Computed values

Task: estimate the r²SCAN result for UMoB4 (space group Pbam).
Answer: shortest B–B bond length 1.74 angstrom, shortest Mo–B distance 2.34 angstrom and shortest U–B distance 2.68 angstrom

Task: estimate the r²SCAN result for Na3HF2 (space group Immm, No. 71).
Answer: shortest Na–F distance 2.30 angstrom and shortest Na–H distance 2.32 angstrom

Task: estimate the r²SCAN result for Ta2Cr4Zn3N3 (space group C2/c, No. 15).
Answer: shortest Cr–N distance 1.95 angstrom, shortest Ta–N distance 2.22 angstrom and shortest Zn–Zn bond length 2.51 angstrom

Task: estimate the r²SCAN result for thallium(I) nitrate-II (space group P31, No. 144).
Answer: shortest N–O distance 1.24 angstrom and shortest Tl–O distance 2.84 angstrom

Q: What does r²SCAN give for Cr3PdB3 (space group Cmcm, No. 63)?
A: The shortest B–B bond length is 1.74 angstrom, the shortest Pd–B distance is 2.18 angstrom and the shortest Cr–B distance is 2.22 angstrom.

Task: estimate the r²SCAN+U+rVV10 result for RbMn2PuCl8 (space group R32).
Answer: shortest Mn–Cl distance 2.28 angstrom, shortest Pu–Cl distance 2.74 angstrom and shortest Rb–Cl distance 3.65 angstrom

Task: estimate the r²SCAN result for CuMgF4 (space group I4/mcm, No. 140).
Answer: shortest Cu–F distance 1.90 angstrom and shortest Mg–F distance 2.15 angstrom

Task: estimate the r²SCAN+rVV10 result for Ba2SrBi2 (space group P-3m1, No. 164).
Answer: shortest Ba–Bi distance 3.46 angstrom and shortest Sr–Bi distance 3.71 angstrom